{"compound": "SiTe2", "space_group": "No. 194", "method": "TPSS", "remark": "doubtful: it includes the strain energy of another functional's geometry", "enthalpy of formation [eV atom⁻¹]": 0.3}